tetragonal Ba$_{2}$SeCl$_{2}$ in P-4m2, #115 was studied in r2SCAN+rVV10, where its magnetic moment equals 0.00 μB per atom.